Calculated properties

Task: estimate the r2SCAN with HSE06 band edges result for the titanium vacancy in In₂Ti₂O₇ (space group C2/m, no. 12) (optimal growth conditions for forming the defect) (remark: further charges may be stable).
Answer: defect formation enthalpy with the Fermi energy at midgap 6.02 eV

Task: estimate the r2SCAN+rVV10 with HSE06 band edges result for chlorine at the selenium position in BiAl₂Se₄ (space group P4/nnc, no. 126) (optimal growth conditions for forming the defect).
Answer: defect formation enthalpy with the Fermi energy at midgap 0.71 eV

Task: estimate the r2SCAN with HSE06 band edges result for Mn on Cu's site in CuBSeS (space group Cc) (in the growth that favours it most).
Answer: defect formation enthalpy with the Fermi energy at midgap 1.61 eV

Task: estimate the r2SCAN with HSE06 band edges result for interstitial hydrogen in CaAu₂O₄ (space group I4₁/a, no. 88) (chemical potentials set by the host's decomposition products).
Answer: defect formation enthalpy with the Fermi energy at midgap 1.38 eV